Calculated properties

Within HSE06 + one-dimensional multiphonon theory, Be on Ga's site next to Ca on Ga's site in wurtzite GaN [P63mc] (net spin 1 μB at charge +1 and 0 μB at charge 0) (remark: other routes probably dominate; such values missed their lab check badly, and real capture can be far faster) is found to have an electron trapping cross-section at 300 K, direct multiphonon mechanism, trap charge +1 before capture of 3.9e-21 cm², an electron trapping cross-section at 150 K, direct multiphonon mechanism, trap charge +1 before capture of 1.1e-21 cm², an electron trapping cross-section at 450 K, direct multiphonon mechanism, trap charge +1 before capture of 2.4e-20 cm², a direct multiphonon rate coefficient for electron capture at T = 300 K into the defect with initial charge q = +1 of 1e-13 cm³/s and an E_a of the electron capture cross section around 300 K, defect initially in charge state +1 of 0.09 eV.

Within r²SCAN, Co in the symmetric tilt Σ3(112)/[1-10] GB of fcc Rh (0.71 nm² per solute atom) (remark: only its sign was checked against measurements) is found to have an effect of solute on work of separation, per solute atom, Rice-Wang (positive = cohesion-enhancing, negative = embrittling), without solute rearrangement to other surface sites of -0.10 eV and a change in work of separation per area, solute retained at the site exposed by cleavage of -0.02 J/m².

Within HSE06 on r2SCAN geometries, an O atom (bonded to 1 Ga and 2 Zn; to 1 Ga and 3 Zn without the defect; 2.50 Å from the defect) at an O vacancy (charge +2; the missing O was bonded to 2 Ga and 1 Zn; nearest metals Ga at 1.9 Å, Zn at 2.2 Å, Zn at 3.3 Å, Zn at 3.5 Å and Zn at 3.5 Å) in amorphous gallium-zinc oxide (1:5 Ga:Zn) (remark: such values missed their lab check; a learned potential made the glass; includes a lasting rearrangement of the glass) is found to have a C_Q (e²qQ/h) of ¹⁷O of 5.75 MHz.

An Al atom (in C2H6Al; bonded to 2 C, and to 2 O of the surface) of the adsorbed product of the step O-H* + AlMe3 → O-AlMe2* + CH4 on hydroxylated m-HfO2(-111) surface with terminal OH, bridging OH and H2O coverages of 2.3, 2.3 and 2.3 nm⁻² (θ = 0.76 nm⁻²) was studied in r2SCAN on r2SCAN+rVV10 geometries (remark: the product may have lower forms), where its initial-state Bader charge of Al (no core hole) equals 2.38 e, its QTAIM charge of Al in the presence of the core hole, including the hole's charge equals 2.60 e and its screening electrons gained by the adsorbate with the core hole (Bader count, which overstates charge transfer) equals 0.25.

The band of the rock of CH3 bonded to N (the 3rd highest in wavenumber of 3 such; 2 modes per cell) at the reacting site after the step N-Hf(NH2)(NMe2)2* + NH3 → N-Hf(NH2)2(NMe2)* + HNMe2 (earlier: Hf(NMe2)4 binds at N-H and loses NMe2 as HNMe2, then NH3 replaces the grafted group's NMe2 with NH2, releasing HNMe2) on β-Si3N4(0001) with 6.0 NH2 and 6.0 NH per nm² (1.5 nm² cell) was studied in r2SCAN+rVV10 (remark: such values missed their lab check in r2SCAN+rVV10; the product may have lower forms), where its position of the band's lowest-lying mode in the harmonic approximation equals 1077 cm-1 and its maximum harmonic wavenumber among the band's modes equals 1102 cm-1.

Within RPBE//r2SCAN+rVV10, the reaction O-H* + Si2Cl6 → O-Si(SiCl3)Cl2* + HCl (first ligand exchange; SiCl3 = trichlorosilyl) on hydroxylated α-Al2O3(0001), with 15.3 bridging OH per nm² (1.37 nm² cell) (remark: r2SCAN+rVV10 missed its lab check on barriers; other bonds change too) is found to have a reverse barrier (largest rise from a minimum to a saddle) of 0.79 eV.

The recoil ejection of Cl from the surface of initially bare Ge(100), with buckled dimers (p(2×2)), then modified (added Cl: 3.1 per nm²) (kick along the outward normal to the Cl atom, which has 1 Cl-Ge bond to the surface and is outermost, 1.28 nm² cell at 0 K, one trajectory after a recoil of 4.041 eV) was studied in r2SCAN molecular dynamics, where its magnetization integrated over the atomic spheres of the Cl at 13.14 fs equals 0.00 μB, its magnetization integrated over the atomic spheres of the Cl at 25 fs equals 0.00 μB, its magnetization integrated over the atomic spheres of the Cl at 42.73 fs equals 0.00 μB, its magnetization integrated over the atomic spheres of the Cl at 65.66 fs equals 0.41 μB and its magnetization integrated over the atomic spheres of the Cl at 92.35 fs equals 0.45 μB.

an O vacancy near the interface of monoclinic ZrO2(001) on amorphous SiO2 (at a depth of 6.2 Å in amorphous SiO2 from interface 2, 2-fold coordinated by Si) was studied in HISS (remark: one site in one model; shallow levels aren't counted; includes a wider rearrangement of the stack), where its most stable charge state for E_F at the valence band maximum of monoclinic ZrO2 equals 2 e and its equilibrium charge state q for E_F at the monoclinic ZrO2 CBM equals 0.00 e.